Calculated properties

reaction AlH(N(CH3)3)* → Al(N(CH3)3)* + H* on Al-terminated Ni2Al3(10-11) | optB88-vdW//rev-vdW-DF2 (remark: this method puts whole depositions too far uphill) | reaction energy with each species adsorbed separately: -0.31 eV
gas-phase ion-pair formation e⁻ + SeMe(tBu) → SeMe⁻ + tBu⁺ + e⁻ | ωB97M-V//ωB97X-D3(BJ) (remark: not checked against measurements) | 0 K thermochemical limit for the reaction: 7.39 eV
β-Si3N4(0001) with surface densities of 6.0 nm⁻² for NH2 and 6.0 nm⁻² for NH, band of the bend of NH bonded to two Si (mixed with the wag of CH2 bonded to C and Si; one mode per cell) at the reacting site after the step N-H* + Si(nPr)(OMe)3 → N-Si(nPr)(OMe)2* + MeOH, supercell cross-section 1.5 nm² | rev-vdW-DF2 (remark: such values missed their lab check in r2SCAN+rVV10; the product may have lower forms) | ν̃_harm: 1202 cm⁻¹
amorphous oxide of In and Ga in the atomic ratio 1:2, O atom (bonded to 2 In and 2 Ga; 2.76 Å from the defect) at an O vacancy (charge 0; the missing O was bonded to 3 Ga; nearest metals Ga at 1.6 Å, Ga at 2.0 Å, Ga at 2.1 Å, In at 3.3 Å and Ga at 3.4 Å) | LAK on r2SCAN geometries (remark: such values missed their lab check; a learned potential made the glass; includes a lasting rearrangement of the glass) | ¹⁷O NMR quadrupolar coupling parameter C_Q: 2.01 MHz
exchange reaction MoF5(g) + AlH(CH3)2(g) → MoHF4(g) + Al(CH3)2F(g) | collision theory for hard spheres 5 Å across (remark: not checked against measurements; no saddle was found, and the real rate may be far lower; one step's saddle wasn't found in DFT; the pair may be trapped as a complex) | upper limit to log₁₀ k at 100 °C (high-pressure limit, k in cm³ molecule⁻¹ s⁻¹): -9.5 | upper limit to log₁₀ k at 200 °C (high-pressure limit, k in cm³ molecule⁻¹ s⁻¹): -9.4 | upper limit to log₁₀ k at 300 °C (high-pressure limit, k in cm³ molecule⁻¹ s⁻¹): -9.4 | upper limit to log₁₀ k at 400 °C (high-pressure limit, k in cm³ molecule⁻¹ s⁻¹): -9.4
CH3CHCH3* → CH3CCH3* + H* on Al/Cu-terminated θ-CuAl2(101) | harmonic transition-state theory on r2SCAN+rVV10//rev-vdW-DF2 (remark: the same calculation in rev-vdW-DF2 missed its lab check on barriers) | log10 k_fwd (s⁻¹) at 200 °C: 1.0 | log10 k_fwd (s⁻¹) at 300 °C: 3.0 | log10 k_fwd (s⁻¹) at 400 °C: 4.4 | 300 °C reverse rate constant per site at unit coverages, log10(k/s⁻¹): 7.5
Si (Fd-3m), interstitial V at the 90° Shockley partial, Burgers vector 1/6⟨112⟩, line along ⟨110⟩, glide plane (111), core structure: glide set, with the double-period reconstruction, one defect per 15.4 Å of line | HSE06 on r2SCAN geometries (remark: not checked against measurements) | ground-state charge of the core-segregated defect with EF at the middle of the band gap: 1 e | stable q (bulk site, EF − EV = Eg/2): 1 e | ε(+2/+1) − E_VBM,bulk at the core: 0.27 eV | charge transition level ε(+2/+1) in the bulk, relative to the VBM: 0.44 eV | charge transition level ε(+1/0) in the bulk, relative to the VBM: 1.00 eV
AlN (P6_3mc), vacant N site at the perfect screw dislocation of basal type, Burgers vector 1/3⟨11-20⟩, line along ⟨11-20⟩, core structure: shuffle set, in the middle of a six-membered ring, one defect per 12.4 Å of line | DFT-r2SCAN (remark: this method missed its lab check in Si) | dislocation binding energy for a Fermi level 0.28 eV above the valence band maximum, positive if attractive: 2.72 eV | dislocation binding energy for a Fermi level 4.6 eV above the valence band maximum, positive if attractive: 3.21 eV
hydroxylated monoclinic ZrO2(001), with 7.5 bridging OH per nm², Zr atom (in C9H17N2Zr; bonded to 2 N and 5 C, and to 3 O of the surface) of the adsorbed product of the step O-H* + ZrCp(NMe2)3 → O-Zr(C5H5)(NMe2)2* + HNMe2, coverage 0.93 per nm² | PBEsol ΔSCF on r2SCAN+rVV10 geometries (remark: its lab check passed, but had no case like this; the product may have lower forms; less sure for a transition metal in a compound) | Zr 3d5/2 binding energy shift relative to the substrate peak: -0.53 eV
a Ga vacancy near the interface of SiO2 on the polar faces of Al0.25Ga0.75N, 0.8 Å into the Al0.25Ga0.75N from interface 1, the metal face, (0001), of Al0.25Ga0.75N against SiO2, at a site bonded to 3 N + 1 O | DFT-HSE06 (remark: one site in one model) | total spin magnetic moment (q = -1): 0.00 μB | shortest O–N separation across the vacancy, charge state -1: 1.48 Å
CoSi2 (Fm-3m), interstitial argon (Ar_i) diffusion, stable configuration: substitutional Ar on the Co sublattice plus the ejected Co atom | r2SCAN+rVV10 on rescaled r2SCAN geometries (remark: not checked against measurements; the small cell strains the saddle, raising its energy; an unconverged hop may be higher; a lower path may have been missed) | migration barrier for 3D diffusion without ZPE correction: 3.10 eV | ZPE-corrected 3D migration barrier (ZPE from r2SCAN): 3.09 eV
As vacancy near the pseudomorphic In0.5Al0.5As/In0.5Ga0.5As(001) interface, in the In0.5Al0.5As, 5.1 Å away from interface 1, site bonded to 2 aluminum and 2 indium atoms | TASK (remark: one site in one model; one charge is only metastable; the defect moves or rebonds away from this site; includes a wider rearrangement of the stack; not converged with the cell's size; the same calculation in HSE06 missed its lab check) | E(-2/-3) − EV, with EV of In0.5Ga0.5As: 1.09 eV
MgAl2O4 spinel (Fd-3m), P on O's site | DD-RSH-CAM (remark: the host's gap may be too wide; this method missed its lab check) | transition level (+1/+3) above Ev: 4.25 eV | transition level (+1/+3) below Ec: 4.98 eV | donor level (0/+1) above Ev: 4.61 eV | donor level (0/+1) below Ec: 4.62 eV | acceptor level (-1/0) above Ev: 5.33 eV | acceptor level (-1/0) below Ec: 3.91 eV
HfN (Fm-3m), Rh on N's site, rich limits set by the pure elements or spontaneous vacancies, ignoring other compounds | PBEsol on r2SCAN geometries (remark: not checked against measurements) | heat of solution of bulk rhodium at the Hf-rich limit: 2.94 eV | heat of solution of bulk rhodium at the N-rich limit: 4.84 eV
the gas-phase protolysis In(CH3)(OH)2 + H2O → In(OH)3 + CH4 | CCSD(T)//ωB97X-D3(BJ) (remark: the same calculation in ωB97M-V missed its lab check on activation energies; its basis overbinds saddles with such heavy atoms, so the barrier is probably too low) | ΔH‡(298 K) relative to separated reactants on the singlet surface: 78.0 kJ/mol
a single Mg adatom at an A step (with a square microfacet) of Zn(0001) | transition-state theory on r2SCAN+rVV10 (remark: this method missed its lab check on barriers; the prefactor is assumed, and may be tenfold off; only a scale, as the barrier is under 3 kT) | step-down rate per path via exchange with a step-edge atom at 25 °C: 1.4e+12 s⁻¹ | step-down rate per path via exchange with a step-edge atom at 100 °C: 1.7e+12 s⁻¹ | step-down rate per path via exchange with a step-edge atom at 250 °C: 2e+12 s⁻¹ | step-down rate per path via exchange with a step-edge atom at 400 °C: 2.2e+12 s⁻¹